Simulation summary

At the transition-state theory on HSE06-D3(BJ)//r²SCAN+rVV10 level, the etch step (*Si)SiH2Cl + HF(g) + H2O(g) → *SiH + H2O(g) + SiH2ClF(g) (HF breaking the last Si-Si back bond, with H2O as the proton's relay) on hydrogen-terminated silicon (111) with one Si-H bond per top-layer atom (1.15 nm² cell) (remark: r2SCAN+rVV10 missed its lab check on barriers) shows a log10 k (k in s⁻¹, reaction from the adsorbed state, 25 °C) of -9.8, a log10 k (k in s⁻¹, reaction from the adsorbed state, 250 °C) of -1.3 and a log10 k (k in s⁻¹, reaction from the adsorbed state, 600 °C) of 3.1.
According to transition-state theory on RPBE//r²SCAN+rVV10, the reaction O-AlCl2* + OH → O-AlCl(OH)* + Cl (ligand's substitution by a radical; following O-H* + AlCl3 → O-AlCl2* + HCl; the grafted Al is bonded to one O and one OH of the surface) on (101)-oriented alpha-cristobalite SiO2 with a silanol number of 4.9 OH/nm2 (all single silanols) (1.63 nm² cell) (remark: not checked against measurements; an electron probably moves on adsorption; the products lie above the transition state; the surface has already gained unpaired spins) has a base-10 logarithm of the forward reaction rate constant (s⁻¹) from the adsorbed complex at 100 °C of 7.7, a base-10 logarithm of the forward reaction rate constant (s⁻¹) from the adsorbed complex at 200 °C of 8.7, a base-10 logarithm of the forward reaction rate constant (s⁻¹) from the adsorbed complex at 300 °C of 9.3 and a base-10 logarithm of the forward reaction rate constant (s⁻¹) from the adsorbed complex at 400 °C of 9.8.
According to transition-state theory on r²SCAN+rVV10, the reaction N-H* + SiH3(NiPr2) → N-SiH3* + HNiPr2 (first ligand exchange) on β-Si3N4 (0001) surface with NH2 and NH densities of 6.0 and 6.0 nm⁻², respectively (1.50 nm² cell) (remark: this method missed its lab check on barriers) has a log10 of the surface reaction rate constant in s⁻¹, starting from the adsorbed state, at 100 °C of -5.2, a log10 of the surface reaction rate constant in s⁻¹, starting from the adsorbed state, at 200 °C of -1.5, a log10 of the surface reaction rate constant in s⁻¹, starting from the adsorbed state, at 300 °C of 0.8 and a log10 of the surface reaction rate constant in s⁻¹, starting from the adsorbed state, at 400 °C of 2.5.
According to transition-state theory on ωB97M-V//r²SCAN+rVV10, the reaction CH3* + H* → CH4(g) (recombinative desorption) at two top atoms that surface each other across a trough (Ga-CH3 and As-H) on otherwise clean GaAs(110) (1.35 nm² cell) (remark: r2SCAN+rVV10 missed its lab check on barriers) has a log k (base 10, s⁻¹), 400 °C of 2.1, a log k (base 10, s⁻¹), 550 °C of 4.0 and a log k (base 10, s⁻¹), 700 °C of 5.3.
At the transition-state theory on HSE06-D3(BJ)//r²SCAN+rVV10 level, the reaction H* + H* → H2(g) (recombinative desorption) at two bonded surface atoms (Ge-H and Ge-H) on hydrogen-covered silicon (110) surface (1.25 nm² cell) (remark: r2SCAN+rVV10 missed its lab check on barriers; a higher saddle may lie on the way; other bonds change too; the surface rearranged as it relaxed) shows a log k (base 10, s⁻¹), 400 °C of -4.5, a log k (base 10, s⁻¹), 600 °C of -0.3, a log k (base 10, s⁻¹), 800 °C of 2.4 and a log k (base 10, s⁻¹), 1000 °C of 4.2.
According to transition-state theory on r²SCAN+rVV10, the reaction NH3 → NH2* + H* (dissociative adsorption) on bare Mo(110) (1.12 nm² cell) (remark: this method missed its lab check on barriers) has a log10 of the surface reaction rate constant in s⁻¹, starting from the adsorbed state, at 100 °C of 4.0, a log10 of the surface reaction rate constant in s⁻¹, starting from the adsorbed state, at 200 °C of 5.7, a log10 of the surface reaction rate constant in s⁻¹, starting from the adsorbed state, at 300 °C of 6.8 and a log10 of the surface reaction rate constant in s⁻¹, starting from the adsorbed state, at 400 °C of 7.6.
At the transition-state theory on r²SCAN+rVV10 level, the reaction O-Zr(C5H5)(NMe2)2* + O3 → O-Zr(NMe2)2(C5H5O3)* (oxidant's insertion; following O-H* + ZrCp(NMe2)3 → O-Zr(C5H5)(NMe2)2* + HNMe2; the grafted Zr is bonded to two O of the surface) on hydroxylated monoclinic ZrO2(-111), with 4.5 bridging OH per nm² (1.33 nm² cell) (remark: not checked against measurements; a higher saddle may lie on the way; an electron probably moves on adsorption; one determinant describes ozone poorly; the surface has already gained unpaired spins) shows a log10 of the surface reaction rate constant in s⁻¹, starting from the adsorbed state, at 100 °C of -6.8, a log10 of the surface reaction rate constant in s⁻¹, starting from the adsorbed state, at 200 °C of -2.5, a log10 of the surface reaction rate constant in s⁻¹, starting from the adsorbed state, at 300 °C of 0.3 and a log10 of the surface reaction rate constant in s⁻¹, starting from the adsorbed state, at 400 °C of 2.3.
According to transition-state theory on ωB97M-V//r²SCAN+rVV10, the reaction O-H* + Sn(OMe)4 → O-Sn(OMe)3* + MeOH (first ligand exchange) on hexagonal wurtzite ZnO(0001) surface hydroxylated with 5.6 bridge-bonded OH per nm² (1.08 nm² cell) (remark: r2SCAN+rVV10 missed its lab check on barriers; other bonds change too; the polar slab has an unscreened field; the products lie above the transition state) has a log10 of the surface reaction rate constant in s⁻¹, starting from the adsorbed state, at 100 °C of 5.2, a log10 of the surface reaction rate constant in s⁻¹, starting from the adsorbed state, at 200 °C of 7.0, a log10 of the surface reaction rate constant in s⁻¹, starting from the adsorbed state, at 300 °C of 8.2 and a log10 of the surface reaction rate constant in s⁻¹, starting from the adsorbed state, at 400 °C of 9.0.